Simulation summary

| formula | system | method | result |
|---|---|---|---|
| gaseous SnMe3(CH2SiMe3) | name: trimethyl(trimethylsilylmethyl)tin | ωB97X-D3(BJ) | Sn-C distance (center to ligand) 2.137 Å; smallest C-Sn-C angle 108 degrees; largest C-Sn-C angle 113 degrees |
| gaseous SnMe(OMe)3 | - | PBE0-D3(BJ) | Sn-C distance (centre to ligand) 2.107 Å; Sn-O distance (centre to ligand) 1.961 Å; intrinsic atomic orbital charge on the central Sn 1.70 e; Bader charge on the central Sn 2.22 e |
| gaseous SnMeF3⁻ | doublet, anion of: trifluoro(methyl)tin | ωB97X-D3(BJ) | Sn-C distance 2.159 Å; shortest Sn-F distance (center to ligand) 1.969 Å; longest Sn-F distance (center to ligand) 2.053 Å; smallest C-Sn-F angle 96 degrees; largest C-Sn-F angle 101 degrees; smallest F-Sn-F angle 93 degrees |
| gaseous SnMeCl3⁻ | doublet, anion of: trichloro(methyl)tin | ωB97X-D3(BJ) | Sn-C distance 2.144 Å; Sn-Cl distance (center to ligand) 2.500 Å; C-Sn-Cl angle 95 degrees; smallest Cl-Sn-Cl angle 118 degrees; largest Cl-Sn-Cl angle 120 degrees |
| gaseous SnMeBr2⁺ | singlet, cation of: dibromo(methyl)tin | ωB97X-D3(BJ) | Sn-C distance 2.099 Å; Sn-Br distance (center to ligand) 2.369 Å; Br-Sn-Br angle 114 degrees; Br-Sn-C angle 123 degrees |
| gaseous SnMe(OMe)⁻ | doublet, anion of: methoxo(methyl)tin | ωB97X-D3(BJ) | Sn-C distance (center to ligand) 2.240 Å; Sn-O distance 2.083 Å; C-Sn-O angle 95 degrees |
| gaseous SnMe3(dmae) | name: (2-dimethylaminoethoxo)trimethyltin | ωB97X-D3(BJ) | Sn-C distance (center to ligand) 2.129 Å; Sn-O distance 1.987 Å; Sn-N distance 3.044 Å; smallest C-Sn-C angle 108 degrees; largest C-Sn-C angle 117 degrees; smallest C-Sn-N angle 78 degrees |
| gaseous Sn(tBu)(NMe2)3⁻ | doublet, anion of: (tert-butyl)tris(dimethylamido)tin | ωB97X-D3(BJ) | Sn-C distance (center to ligand) 2.222 Å; shortest Sn-N distance (center to ligand) 2.088 Å; longest Sn-N distance (center to ligand) 2.210 Å; smallest C-Sn-N angle 99 degrees; largest C-Sn-N angle 102 degrees; smallest N-Sn-N angle 90 degrees |